Simulation summary

As2 Ba1 Cd1 O7 in P-1, biaxially strained by +3% in the (001) plane, cell otherwise fixed
functional: PBEsol
calculated band gap: 2.50 eV